Calculated properties

| Formula | Space group | Case | Theory | Remark | Substitution energy [eV] |
|---|---|---|---|---|---|
| YBiO$_3$ | C2/c | Zn atom occupying a Bi lattice site, sublattice concentration 1/8 | r2SCAN+rVV10 | doubtful: it includes the strain energy of another functional's geometry | 1.6 |
| TaCu$_2$Al | P4mm | Ga atom occupying an Al lattice site, sublattice concentration 1/8 | MACE-MPA-0 (machine-learned potential) | - | 0.3 |